Computed values

At the vdW-DF level, tetragonal ordered CsAgSe0.5Te0.5 (space group P4mm) shows a V/N of 35.2 Å^3/atom.